| Formula | System | Functional | Remark | Result |
|---|---|---|---|---|
| α-cristobalite SiO$_{2}$(101) slab with single (Q3) silanols at a coverage of 4.9 nm⁻² | C atom (in C8H23N4Ta; bonded to 3 H and N; one of 7 alike) of the adsorbed product of the step O-Ta(NMe2)4* + H → O-Ta(NMe2)3(NMeCH2)* + H2 (earlier: Ta(NMe2)5 binds at O-H and loses NMe2 as HNMe2), adsorbed at a surface density of 0.61 × 10¹⁴ per cm² | r2SCAN on r2SCAN+rVV10 geometries | the product may have lower forms | Bader effective charge of carbon in the ground state 0.31 e; C Bader charge (core-hole state, incl. hole charge) -0.76 e; Bader electron gain ΔN of the adsorbate in response to core ionization (overestimates the transferred charge) 0.08; highest minus lowest initial-state C 1s core-level shift (CLS) among like atoms 0.62 eV |
| SiHI2 adsorbed on Ni-terminated δ-Ni2Si(100) (axes b < a < c) precovered with 22.9 Ni per nm² | 1.05 nm² of surface per periodic cell | rev-vdW-DF2 | this method missed its lab check on clean surfaces; an adsorbed state may be short-lived | E$_{form}$ (ref. HI(g), SiH$_{4}$(g), H$_{2}$(g)) -4.23 eV |
| interstitial O in amorphous InGaZnO4 | at a site where it rests at charge 0 as a peroxide ion, with O bonded to Ga at 1.86 Å, Ga at 2.25 Å, and O bonded to Zn at 1.92 Å | DFT-r2SCAN | a learned potential made the glass; not checked against measurements, and a related check on crystals missed; a single hole may be bound too weakly; one site in one model; includes a lasting rearrangement of the glass | charge-state transition level (-1/-2) referenced to the VBM 0.38 eV |
| decomposition of surface-bound MoI$_{4}$ to surface-bound MoI$_{3}$ and I on Mo(110) with 10.7 coadsorbed H atoms per nm² | 1.12 nm² of surface per periodic cell | r2SCAN+rVV10//rev-vdW-DF2 | the same calculation in rev-vdW-DF2 missed its lab check on clean surfaces' barriers; the barrier may be too high, as the path starts above the reactants' lowest state; any barrier to entering the layer is left out | saddle-point energy with respect to the gaseous reactant -5.01 eV |